{"formula": "vacancy-compensated Gd-doped Hf0.5Zr0.5O2 in the antipolar Pbca structure, 12.5% Gd on cation sites, 3.12% V_O on O sites", "case": "clamped to the polar phase's (111) plane at -2% biaxial strain, in its own lowest orientation, one quasi-random Hf14Zr14Gd4O62 cell", "xc": "r²SCAN+rVV10", "effective coordination number of Gd": 6.9, "mean bond length of Gd [Å]": 2.312, "effective coordination number of Hf": 6.6, "mean bond length of Hf [Å]": 2.118, "effective coordination number of Zr": 6.6, "mean bond length of Zr [Å]": 2.130}